RuCoCu2 intermetallic (P3m1), (11-20) slab, 6.4 Å film; PBEsol; work function 4.54 eV
Mg3ZnO4 (R-3m), (11-20) surface, 4.5 Å film; HSE06+D3(BJ)-ATM; ionization potential 5.13 eV
Ag2PdSn intermetallic (P3m1), (11-20) slab, 6.1 Å film; PBEsol; surface energy 0.84 J/m²
YSc2In2N5 (yttrium scandium indium nitride) (R3m), neutral scandium-on-indium antisite (site 1 of 2), 30-atom cell; HSE06; calculated widest gap near the Fermi level 1.863 eV; calculated gap between filled and empty levels 1.863 eV